the protonolysis reaction SnCl4(g) + HCOOH(g) → Sn(HCOO)Cl3(g) + HCl(g) was studied in ωB97X-D3(BJ), where its ΔS of reaction at 1 bar and 298 K equals -10.6 J/(mol K) and its ZPE correction to ΔH_rxn equals -10.9 kJ/mol.
The reaction O-H* + O-GaMe2* → (O)2GaMe* + CH4 (later ligand exchange; following O-H* + GaMe3 → O-GaMe2* + CH4; the grafted Ga is bonded to two O of the surface) on a-InGaZnO4 surface, OH coverage 6.9 nm⁻² (1.16 nm² cell) was studied in ωB97M-V//r²SCAN+rVV10 (remark: not checked against measurements; one patch of a glass that a learned potential made; other bonds change too), where its energy of reaction to the separated products equals 0.70 eV, its energy change of reaction up to the adsorbed products equals 0.51 eV and its energy of desorption of the gaseous product equals 0.19 eV.
A defect pair of Al replacing Si and C replacing Si in beta-N4Si3 (charge 0, spin 1/2, about C1 symmetry, nucleus: Si with 4 N at 1.71 to 1.75 Å, 3.32 Å from the atom with the most spin) was studied in HSE06, where its net unpaired spin inside the atomic Voronoi polyhedron equals 0.001 electrons, its s-projected spin magnetization within the atom's PAW sphere equals -0.001 electrons, its local p-channel spin population (PAW-sphere projection) equals -0.001 electrons and its d-projected spin magnetization within the atom's PAW sphere equals 0.002 electrons.
one Cr atom on defect-free freestanding single-layer 1H-NbS2 was studied in rev-vdW-DF2 (remark: the same calculation in r2SCAN+rVV10 missed its lab check), where its E_sheet + E_free atom − E_sheet+atom at the most stable site equals 4.03 eV, its energy at the penetration transition state, referenced to the free atom equals -1.32 eV, its formation energy at the most stable site, referenced to bulk Cr equals 0.31 eV and its formation energy of the pass-through transition state, referenced to bulk Cr equals 3.02 eV.
Within RPBE-D3//r²SCAN+rVV10, AlMeCl2 adsorbed on α-cristobalite SiO2(101) with 4.9 single silanols per nm² (coverage 0.61 per nm², intact) (remark: the same calculation in r2SCAN+rVV10 missed its lab check; counts from the monomer, though the vapour can be largely dimers) is found to have an E_ads (negative for stable adsorption) of -1.29 eV.
The reaction Hf(OiPr)4 → C12H27HfO4* + H* (by C-H scission; Hf(OiPr)4 = tetraisopropoxohafnium) on bare Ru(0001) (1.57 nm² cell) was studied in r²SCAN+rVV10 (remark: not checked against measurements), where its ΔE_rxn (separated reactants → adsorbed products) equals -3.67 eV.
wurtzite AlN with 20.8% Sc on the cation sublattice (stress-free, one quasi-random Al38Sc10N48 cell) was studied in r2SCAN, where its low-frequency dielectric constant for E ⊥ c, clamped cell equals 8.87 and its ε_33^S (static) equals 11.37.
PH3 adsorbed on Si(100)-(2×1), with one Cl on each dimer atom (1.18 nm² cell, gas at 10 Pa) was studied in transition-state theory on r²SCAN+rVV10 (remark: not checked against measurements), where its log10(equilibrium coverage) of the molecularly adsorbed species at 250 °C, as a fraction of sites and with reactions neglected equals -8.4.
Within PBEsol, wurtzite ZnO with 8.33% Be on the cation sublattice (stress-free, one quasi-random Zn44Be4O48 cell, single domain) (remark: not checked against measurements) is found to have an elastic stiffness constant C11 of 212 GPa, an elastic stiffness constant C12 of 124 GPa, an elastic stiffness constant C13 of 110 GPa, an elastic stiffness constant C33 of 227 GPa and an elastic stiffness constant C44 of 40 GPa.
Within ωB97M-V//r²SCAN+rVV10, the reaction [C2H5O]* + MoO2Cl2 → Cl* + [C2H5O]MoO2Cl at a full inhibitor layer of ethanol (bound by EtOH + OH* → C2H5O* + H2O; 4.5 per nm²), less one molecule per cell, on hydroxylated monoclinic ZrO2(-111), with 4.5 bridging OH per nm² (1.33 nm² cell) (remark: not checked against measurements) is found to have a ΔE_r for non-interacting reactants going to non-interacting products of -0.31 eV.
An In atom (bonded to 6 O; 3.89 Å from the defect) at interstitial H (charge -1; as H on metal; nearest metals In at 1.8 Å, In at 2.0 Å, In at 2.8 Å, In at 3.0 Å and In at 3.4 Å) in a-In–Ga–Zn–O with cation ratio In:Ga:Zn = 3:1:2 was studied in LAK on r²SCAN geometries (remark: such values missed their lab check, which had only other elements; a learned potential made the glass; usually not the lowest form at this charge; includes a lasting rearrangement of the glass), where its ¹¹⁵In quadrupolar coupling constant C_Q equals 180 MHz.
An O atom (bonded to 2 In and 2 Zn; 3.07 Å from the defect) at an O vacancy holding two H (charge +2; as one H on metal and a hydroxyl; the missing O was bonded to 1 In and 3 Zn; nearest metals Zn at 2.0 Å, Zn at 2.3 Å, Zn at 2.4 Å, In at 2.4 Å and Zn at 3.2 Å) in amorphous In-Zn oxide (In:Zn = 1:3) was studied in r2SCAN (remark: such values missed their lab check; a learned potential made the glass; the sign means little, as η is near 1), where its NQCC C_Q for ¹⁷O equals 3.46 MHz and its quadrupolar asymmetry parameter η_Q equals 0.90.
Within PBEsol, La-substituted rutile TiO2 with interstitial hydrogen (8-f.u. supercell, 2 La_Ti, 2 H_i) (lowest arrangement found, stress-free, space group P1, the ideal rutile cell's axes a ≤ b, single domain at 0 K and fixed strain) (remark: the same calculation in r2SCAN+rVV10 missed its lab check; the rutile cell is probably only metastable; the rutile cell is partly reconstructed; functionals disagree over twofold along one direction; functionals disagree on whether it's polar; the cell is polar, so this may be a frozen ferroelectric's response; undoped rutile TiO2 comes out much too soft) is found to have an average static dielectric constant of 34.5, a static relative permittivity along the a axis of 31.0, an ε_b(0) of 36.2 and a c-axis static κ of 36.2.
Within HSE06 + transition-state theory with r²SCAN prefactors, interstitial H in amorphous In-Ga-Zn oxide (In:Ga:Zn = 3:2:1) (mean over sites) (remark: a learned potential made the glass; not checked against measurements) is found to have a log10 of the proton hop rate (s⁻¹) to another O, lowest-barrier hop, charge state +1, 100 °C of 5.2, a log10 of the proton hop rate (s⁻¹) to another O, lowest-barrier hop, charge state +1, 250 °C of 7.3 and a log10 of the proton hop rate (s⁻¹) to another O, lowest-barrier hop, charge state +1, 400 °C of 8.5.
Within RPBE + defect scattering theory, a Ni vacancy in Al3Ni (space group Pnma, no. 62) (remark: not checked against measurements) is found to have an isotropic average of the dilute-limit defect resistivity per at.% of 12.5 μΩ cm per at.%.
Within RPBE//r²SCAN+rVV10, the reaction O-H* + O-InMe2* → (O)2InMe* + CH4 (later ligand exchange; following O-H* + InMe3 → O-InMe2* + CH4; the grafted In is bonded to one O and one OH of the surface) on hydroxylated bixbyite In2O3(111), with 3.4 bridging OH per nm² (1.78 nm² cell) (remark: r2SCAN+rVV10 missed its lab check on barriers; a lower path may exist) is found to have an activation energy barrier (E_a) of 1.30 eV and a reverse activation energy from an intermediate of 0.91 eV.